formula  system  functional  remark  defect level (0/-1) above E$_V$ of silicon [eV]
O vacancy with added H near the interface of Al-doped HfO$_2$/SiO$_2$ on Si(001)  0.5 Å into the amorphous SiO2 from interface 2, the first interface of SiO2 with HfO2  HISS  one site in one model; one charge is only metastable; the passivant doesn't stay bonded at the defect; the same calculation in HSE06 missed its lab check  -0.38